First-principles data

Compound; System; Functional; Remark; Result
bare monoclinic HfO2(001); C atom (bonded to 2 C and O) of intact adsorbed hexafluoroacetylacetone (enol), coverage 0.95 per nm²; r²SCAN on r²SCAN+rVV10 geometries; "the surface is metastable, as it has a lower form; at best metastable, as a reacted form is lower; a bond of the surface opens"; "ground-state partial charge on C from Bader analysis 0.72 e; Q_Bader of C (final state, incl. core-hole charge) -0.52 e; ΔN_Bader of the adsorbate (core-hole state minus ground state, overestimates charge transfer) 0.24"
hydroxylated m-ZrO2(-111) slab with 4.5 bridge-bonded OH per nm² of surface; "C atom (bonded to 2 H, C and Al; C-C 1.54 Å, C-Al 1.98 Å) of intact adsorbed AlEt3, coverage 0.75 per nm²"; r²SCAN on r²SCAN+rVV10 geometries; a bond of the surface opens; "ground-state partial charge on C from Bader analysis -0.63 e; Q_Bader of C (final state, incl. core-hole charge) -1.26 e; ΔN_Bader of the adsorbate (core-hole state minus ground state, overestimates charge transfer) 0.11"
(111) facet of In2O3 in the bixbyite structure, hydroxylated to 3.4 bridging OH per nm²; "C atom (in C5H7O2; bonded to O and 2 C; one of 2 alike) of reacted acetylacetone (enol) (split into C5H7O2 (on In) and H (on O)), coverage 0.56 per nm²"; r²SCAN on r²SCAN+rVV10 geometries; other products may be lower; ground-state partial charge on C from Bader analysis 0.80 e
Si(100)-(2×1):F with F–Si–Si–F dimers; "C atom (bonded to 3 H and C; one of 3 alike) of intact adsorbed AlEt3, coverage 0.85 per nm²"; r²SCAN on r²SCAN+rVV10 geometries; at best metastable, as a reacted form is lower; "ground-state partial charge on C from Bader analysis -0.03 e; Q_Bader of C (final state, incl. core-hole charge) -1.10 e; ΔN_Bader of the adsorbate (core-hole state minus ground state, overestimates charge transfer) 0.08; spread of the C 1s initial-state shifts across like atoms (highest minus lowest) 0.23 eV"
bare Ru(0001); "C atom (bonded to 3 H and B, and to Ru of the surface; one of 3 alike) of intact adsorbed BMe3, coverage 0.99 per nm²"; r²SCAN on r²SCAN+rVV10 geometries; -; "ground-state partial charge on C from Bader analysis -0.73 e; Q_Bader of C (final state, incl. core-hole charge) -1.37 e; ΔN_Bader of the adsorbate (core-hole state minus ground state, overestimates charge transfer) 0.58"